First-principles data

Within PBEsol, As on Ge's site next to Si on Ge's site in diamond-cubic Ge (Fd-3m) (at the measured lattice, charge +1, C3v symmetry) is found to have a Si–Ge separation averaged over 3 neighbours of the defect's silicon atom (64-site supercell, single-k-point sampling) of 2.413 Å.